{"formula": "Sc₂ON", "sg": "Fd-3m", "xc": "DFT-r2SCAN", "modulus of rigidity [GPa]": 143, "E [GPa]": 347}
{"formula": "Sr₂₀Ag₃₃", "sg": "Cm", "xc": "r2SCAN+rVV10", "modulus of rigidity [GPa]": 16, "E [GPa]": 42}
{"formula": "Hf2TiS6", "sg": "P-3m1", "xc": "r2SCAN+D4", "mass density [g cm⁻³]": 5.07, "formation energy ΔEcp relative to the most competing phases [meV/atom]": 20}
{"formula": "Cu₂PdAuO₄", "sg": "Pnnm", "xc": "DFT-r2SCAN", "remark": "the magnetic order is undecided", "maximum magnetic moment on an individual atom [Bohr magnetons]": 0.50, "magnetization [T]": 0.00, "Fermi-level spin polarization magnitude [%]": 0.00, "energy by which FM order is favored over the best competing order [meV per magnetic atom]": -3}
{"formula": "LiAlSiTe₄", "sg": "I-4", "case": "(3 0 1) facet", "xc": "r2SCAN+rVV10", "surface energy σ [J m-2]": 0.5}
{"formula": "NiMn₇O₁₆", "sg": "P2/m", "xc": "DFT-HSE06", "theoretical band-gap energy [eV]": 1.5}
{"formula": "Na₆WN₄", "sg": "P6₃mc", "xc": "DFT-HSE06", "theoretical band-gap energy [eV]": 2.7}
{"formula": "Ba₈Zr₃Sb₄O₂₄", "sg": "Cmmm", "xc": "DFT-r2SCAN", "compression modulus [GPa]": 134}
{"formula": "TbFeAl₂", "sg": "Cmcm", "case": "(0 4 1) facet", "xc": "DFT-r2SCAN", "surface energy σ [J m-2]": 1.4}
{"formula": "TaNb₂Au", "sg": "P4/nmm", "xc": "DFT-PBEsol", "heat of formation [eV per atom]": -0.1}
{"formula": "trinickel silicide (Ni₃Si)", "sg": "Pm-3m", "xc": "DFT-r2SCAN", "mean formation energy of a set of vacancies [eV]": 1.61}
{"formula": "YMg16Si7O31F", "sg": "R3m", "xc": "r2SCAN0", "theoretical band-gap energy [eV]": 8.0}